Simulation summary

Q³ α-cristobalite SiO2(101) surface (4.9 SiOH nm⁻²), band of the O-H stretch of weakly hydrogen-bonded OH bonded to Ga and Si (one mode per cell) at the reacting site after the step O-SiMe3* + GaMe3 → O-GaMe2* + SiMe4 (earlier: SiMe3(NMe2) binds at O-H and loses NMe2 as HNMe2), A_cell = 1.6 nm² by GGA-PBEsol (remark: not checked against measurements; the product may have lower forms) -> infrared intensity (per cell, field normal to the surface) 1.2 km/mol